DFT results

| Compound | Symmetry | Case | Theory | Remark | Result |
|---|---|---|---|---|---|
| the gas-phase protolysis Ta(CH3)3Cl2 + PH3 → Ta(CH3)2(PH2)Cl2 + CH4 | - | - | ωB97M-V//ωB97X-D3(BJ) | - | Eckart tunneling correction factor for the highest transition state at 100 °C 1.8; Eckart tunneling correction factor for the highest transition state at 200 °C 1.4; Eckart tunneling correction factor for the highest transition state at 300 °C 1.3; Eckart tunneling correction factor for the highest transition state at 400 °C 1.2 |
| P42/nmc-phase ZrO2 (tetragonal) | - | εxx = εyy = +1% referred to the polar phase's (101) plane, this phase's own lowest-energy orientation | DFT-r2SCAN | the same calculation in r2SCAN+rVV10 missed its lab check | energy relative to the polar orthorhombic Pca2_1 film 27.1 meV per formula unit |
| θ-aluminum(III) oxide | No. 12 | vacancy–Ga complex (Vac_O–Ga_Al), charge +1, spin 1/2, on the Al site with 4 O at a mean 1.77 Å and the O site with 3 Al at a mean 1.83 Å, about Cs symmetry, nucleus: O with 3 Al at 1.76 to 1.83 Å, 3.34 Å from the atom with the most spin, mean of 2 alike | DFT-HSE06 | this charge is never the stable one | smallest-magnitude principal value of the ¹⁷O hyperfine tensor -8.26 MHz; ¹⁷O principal hyperfine coupling constant (middle by magnitude) -8.29 MHz; ¹⁷O principal hyperfine coupling constant (largest in magnitude) -15.6 MHz; core-polarisation term of the isotropic ¹⁷O HFCC 1.65 MHz |
| hydrogen-terminated silicon (110) with one Si-H bond per top-layer atom | - | etch step (*Si)SiCl3 → *SiCl + SiCl2(g) (SiCl2 leaving; once the site has reacted with 2 HCl), in-plane cell area of 1.25 nm² | HSE06-D3(BJ)//r2SCAN+rVV10 with a ωB97M-V cluster correction | not checked against measurements; may include the relief of strain in an etched pit; other bonds change too | reaction energy to the pre-desorption adsorbed state -1.05 eV |
| amorphous Al2O3 on amorphous InGa3Zn2O8 | - | O atom (bonded to 3 Al at 1.79 to 1.82 Å; 2.6 Å from the defect's centre; 5.3 Å into the amorphous Al2O3 from the other interface) at an O vacancy with added N (charge 0; spin moment 1 μB; 5.2 Å into the amorphous Al2O3 from the interface) in a stack | r2SCAN ΔSCF on HSE06 geometries | atoms' shifts narrowly missed their lab check; one small model of the interface; the mean of any spin-split line; includes a wider rearrangement of the stack | EB(O 1s, with defect) − EB(O 1s, same atom without defect) -0.12 eV |
| OH-terminated m-HfO2(-111) (terminal OH: 2.3 nm⁻², bridging OH: 2.3 nm⁻²) | - | C atom (bonded to 3 H and N) of intact adsorbed HNEtMe, coverage 0.76 × 10¹⁴ cm⁻² | HSE06 ΔSCF on r2SCAN+rVV10 geometries | its lab check passed, but had no case like this | C 1s core-level binding energy (CLBE, from the surface's pre-adsorption vacuum level, aligned to one measured peak) 290.61 eV |
| amorphous SiO2 with 4.1 OH per nm² | - | reaction (O)2Si(SiCl3)Cl* + H2O → (O)2Si(SiCl3)(OH)* + HCl (co-reactant's ligand exchange; following O-H* + Si2Cl6 → O-Si(SiCl3)Cl2* + HCl and then O-H* + O-Si(SiCl3)Cl2* → (O)2Si(SiCl3)Cl* + HCl; the grafted Si is bonded to two O of the surface; SiCl3 = trichlorosilyl), 1.45 nm² cell | HSE06-D3(BJ)//r2SCAN+rVV10 | r2SCAN+rVV10 missed its lab check on barriers; a higher saddle may lie on the way; one patch of a glass that a learned potential made | Ea (from the adsorbed state) 0.83 eV; relative energy of the TS (separated reactants = 0) 0.31 eV; reverse activation energy relative to the adsorbed products 0.75 eV |
| gaseous neopentane | - | C atom (bonded to 4 C), one molecule in free space | all-electron r2SCAN ΔSCF on r2SCAN+rVV10 geometries | - | shift in C 1s core ionisation energy relative to carbon attached to 4 H in CH4 gas -0.17 eV |